DFT results

amorphous HfO$_{2}$ with a surface OH density of 6.7 nm⁻², Ti atom (bonded to 4 Cl, and to O of the surface) of intact adsorbed TiCl4, at a coverage of 0.84/nm² / r2SCAN+rVV10 (remark: one small patch, and a learned potential made the glass; a bond of the surface opens) / shortest Ti–Cl bond length: 2.19 Å / longest Ti–Cl bond length: 2.49 Å / titanium–oxygen bond distance to the surface: 1.71 Å / vertical distance above the highest heavy atom of the adsorbate-free surface: 0.7 Å
0.25 ML O(fcc)/Ir(111)-(2×2), Ti atom (bonded to 4 Cl, and to O of the surface) of intact adsorbed TiCl4, at a coverage of 0.98/nm² / r2SCAN+rVV10 / shortest Ti–Cl bond length: 2.19 Å / longest Ti–Cl bond length: 2.46 Å / titanium–oxygen bond distance to the surface: 1.97 Å / vertical distance above the highest heavy atom of the adsorbate-free surface: 1.5 Å
bare Ru(0001), Ti atom (in Cl2Ti; bonded to 2 Cl, and to 4 Ru of the surface) of the adsorbed product of the step TiCl3* → TiCl2* + Cl* (earlier: TiCl4 dissociates at its bond to Cl), coverage 0.99 per nm² / r2SCAN+rVV10 (remark: the product may have lower forms) / shortest Ti–Cl bond length: 2.33 Å / longest Ti–Cl bond length: 2.34 Å / d$_{min}$(Ti_ads–Ru_surf): 2.36 Å / largest Ti(adsorbate)–Ru(surface) bond distance: 3.00 Å / vertical distance above the highest heavy atom of the adsorbate-free surface: 1.9 Å
Mo(110), with half a layer of O in threefold hollows (2×1), Ti atom (bonded to 4 Cl, and to 2 O of the surface) of intact adsorbed TiCl4, coverage 0.89 per nm² / r2SCAN+rVV10 (remark: partly dissociated, with a bond stretched by over 18%; at best metastable, as a reacted form is lower) / shortest Ti–Cl bond length: 2.21 Å / longest Ti–Cl bond length: 2.69 Å / d$_{min}$(Ti_ads–O_surf): 2.02 Å / largest Ti(adsorbate)–O(surface) bond distance: 2.08 Å / vertical distance above the highest heavy atom of the adsorbate-free surface: 1.7 Å